Simulation summary

- La2MgPdO6 [P21/c]: r²SCAN high-frequency dielectric constant ε∞ (r2SCAN) 5.51
- cubic indium oxide: r²SCAN high-frequency dielectric constant ε∞ (r2SCAN) 4.29 [experiment: electronic permittivity = 4.5]
- cation-ordered orthorhombic zinc titanium nitride: r²SCAN high-frequency dielectric constant ε∞ (r2SCAN) 7.24
- CuZn3InS5 [P1]: r²SCAN high-frequency dielectric constant ε∞ (r2SCAN) 6.23
- BaSiTeO6 [P312]: r²SCAN high-frequency dielectric constant ε∞ (r2SCAN) 3.15
- GaSi2O6 [P-1]: r²SCAN high-frequency dielectric constant ε∞ (r2SCAN) 2.52
- Ge4SeS3 [P-1]: r²SCAN high-frequency dielectric constant ε∞ (r2SCAN) 11.21
- monoclinic indium vanadate [C2/m]: r²SCAN high-frequency dielectric constant ε∞ (r2SCAN) 3.85